[HSE06 on r2SCAN geometries] amorphous InGaZnO_x (In/Ga/Zn molar ratio 2/1/1), O atom (bonded to 3 In and 1 Ga; 3.54 Å from the defect) at interstitial H (charge -1; as a hydroxyl; nearest metals In at 2.5 Å, In at 2.7 Å, Zn at 2.8 Å, Zn at 2.8 Å and In at 2.9 Å) (remark: such values missed their lab check; a learned potential made the glass; the structure isn't a minimum in HSE06; metals trap two of the electrons, and in HSE06 such forms are almost never as stable as charge +1; includes a lasting rearrangement of the glass): ¹⁷O quadrupole coupling constant (C_Q) = 3.09 MHz
[HSE06 on r2SCAN geometries] amorphous In2O3 (a-In2O3), O atom (bonded to 4 In; 2.98 Å from the defect) (the lower in coupling of 2 such) at an O vacancy holding one H (charge +1; as H on metal; the missing O was bonded to 3 In; nearest metals In at 2.3 Å, In at 2.7 Å, In at 2.8 Å, In at 2.8 Å and In at 3.6 Å) (remark: such values missed their lab check; a learned potential made the glass): ¹⁷O quadrupole coupling constant (C_Q) = 2.39 MHz
[LAK on r2SCAN geometries] amorphous InGaZnO_x (In/Ga/Zn molar ratio 4/2/3), O atom (bonded to 1 In, 1 Ga and 1 Zn; 3.96 Å from the defect) at an O vacancy (charge 0; the missing O was bonded to 1 In, 1 Ga and 1 Zn; nearest metals Ga at 1.5 Å, Zn at 1.6 Å, In at 2.1 Å, In at 3.2 Å and In at 3.4 Å) (remark: such values missed their lab check; a learned potential made the glass): ¹⁷O quadrupole coupling constant (C_Q) = 5.21 MHz
[r2SCAN with semicore states] amorphous InGaZnO_x (In/Ga/Zn molar ratio 1/2/1), O atom (bonded to 1 In, 1 Ga and 1 Zn at 1.84 to 2.14 Å), non-defective cell, melt-quench realization 2 (remark: such values missed their lab check; a learned potential made the glass): ¹⁷O quadrupole coupling constant (C_Q) = 4.86 MHz
[LAK on r2SCAN geometries] amorphous InGaZnO4 (a-InGaZnO4), O atom (bonded to 3 Ga; 3.84 Å from the defect) at an O vacancy holding one H (charge +1; as H on metal; the missing O was bonded to 3 In and 1 Ga; nearest metals In at 2.2 Å, Ga at 2.3 Å, In at 2.3 Å, In at 2.7 Å and Ga at 3.6 Å) (remark: such values missed their lab check; a learned potential made the glass): ¹⁷O quadrupole coupling constant (C_Q) = 5.93 MHz
[LAK on r2SCAN geometries] amorphous In-Zn mixed oxide with a molar In-to-Zn ratio of 1:1, O atom (bonded to 1 In and 3 Zn; 3.57 Å from the defect) at interstitial H (charge +1; as a hydroxyl; nearest metals Zn at 2.3 Å, Zn at 2.5 Å, In at 2.6 Å, Zn at 2.9 Å and In at 2.9 Å) (remark: such values missed their lab check; a learned potential made the glass; the sign means little, as η is near 1): ¹⁷O quadrupole coupling constant (C_Q) = -1.47 MHz
[r2SCAN with semicore states] amorphous InGaZnO_x (In/Ga/Zn molar ratio 2/2/1), O atom (bonded to 2 Ga and 1 Zn at 1.83 to 1.93 Å), non-defective cell, melt-quench realization 3 (remark: such values missed their lab check; a learned potential made the glass): ¹⁷O quadrupole coupling constant (C_Q) = 4.93 MHz
[HSE06 on r2SCAN geometries] amorphous InGaZnO_x (In/Ga/Zn molar ratio 1/1/2), O atom (bonded to 1 Ga and 2 Zn at 1.80 to 1.94 Å), non-defective cell, melt-quench realization 1 (remark: such values missed their lab check; a learned potential made the glass): ¹⁷O quadrupole coupling constant (C_Q) = 4.87 MHz